Computed values

Formula; Case; Theory; Remark; O 1s binding energy shift in the initial-state approximation, relative to the O mean in the pristine film [eV]; Initial-state O 1s core-level binding energy shift relative to the same atom in the defect-free structure [eV]
amorphous InGaZnO4; "O atom (of a hydroxyl; neighbours In at 2.14 Å (which has 6 O), Zn at 2.21 Å (6 O); H at 0.981 Å; 0.98 Å from the defect) at interstitial H (charge +1; as a hydroxyl; nearest metals Zn at 2.5 Å, Zn at 2.5 Å, In at 2.6 Å, In at 2.8 Å and In at 3.1 Å)"; r2SCAN; "not checked against measurements; a learned potential made the glass; includes a lasting rearrangement of the glass; without the cell's charged background, about 0.2 eV higher per unit of positive charge; with the core hole its sign may differ"; 0.24; 0.76